First-principles data

Calculations on a (110) film of ZrTaRu (about 11 Å thick, with Co for the outermost Ru) with DFT (r2SCAN) yield a net magnetic moment of 0.05 μB per atom.

Calculations on La$_{2}$BiSbO$_{8}$ (space group C2, no. 5) with TM yield a mean electron effective mass of 0.48 electron masses.

With hybrid DFT (HSE06), we obtain for a (111) slab of rubidium rhenium chloride (Rb$_{2}$ReCl$_{6}$) (space group Fm-3m, no. 225) (d$_{slab}$ = 17.2 Å) (remark: not the ground state) an ionization potential of 6.53 eV.

With DFT (r2SCAN), we obtain for a (100) film of InP (about 14 Å thick, with N for the outermost P) an ionization potential of 5.02 eV.

With HISS+SOC, we obtain for the (11-20) surface of Zn5S2SeTe2 (space group R3m) (4.0 Å film) a calculated smallest direct gap of 3.859 eV.

Calculations on In substituting for Zr (site 1 of 2) in HfZr2TiSe8 (space group P3m1) (1 in 8) with HSE06+D3(BJ) (remark: doubtful: it includes the strain energy of another functional's geometry) yield a substitution energy of 4.22 eV.

Calculations on a (010) slab of dysprosium tantalum oxide (DyTaO$_{4}$) (space group P2/c, no. 13) (d$_{slab}$ = 10.9 Å) with DFT (PBEsol) (remark: not the ground state) yield a net magnetic moment of 0.83 μB per atom.

With r²SCAN+D3(BJ)+SOC, we obtain for η-AuSn$_{4}$ (010) (space group Ccce, no. 68) (d$_{slab}$ = 11.7 Å) (remark: doubtful) a density of states within about 0.2 eV of the Fermi level of 0.441 states/eV per atom.

With r²SCAN+D3(BJ)-ATM, we obtain for a sheet of ScOBr (space group Pmmn, no. 59) (2L) a cleavage energy of 0.19 J/m².

With DFT (r2SCAN), we obtain for ordered YMo$_{0.5}$W$_{0.5}$As$_{3}$ (space group Pm, no. 6) a formation energy of -0.33 eV per atom.

With OFR2, we obtain for barium gallium germanide (BaGaGe) (space group P-6m2, no. 187) a density of states within about 0.4 eV of the Fermi level of 0.475 states/eV per atom.

With DFT (PBEsol), we obtain for Cd$_{2}$HgSSe$_{2}$ (100) (space group Cmc2$_{1}$, no. 36) (d$_{slab}$ = 12.8 Å) a calculated band gap of 1.00 eV.